At the PBEsol on HSE06 bands+SOC level, GeSi5 [P3m1] shows a direction-averaged hole drift mobility at 300 K of 987.0 cm2/V·s, a mobility of holes parallel to the basal plane at T = 300 K of 1153 cm2/V·s, a hole mobility parallel to c at T = 300 K of 654.9 cm2/V·s, a mean in-plane hole mobility at 300 K (plane of strain) of 1153 cm2/V·s and an out-of-plane hole mobility at 300 K (normal to the strain plane) of 654.9 cm2/V·s.
According to PBEsol on HSE06 bands+SOC, B$_{3}$NP$_{2}$ [Imm2, No. 44] (remark: doubtful) has a direction-averaged hole drift mobility at 300 K of 722.1 cm2/V·s and a mean transverse hole mobility μ$_{h}$ (⊥ loading axis, T = 300 K) of 982.8 cm2/V·s.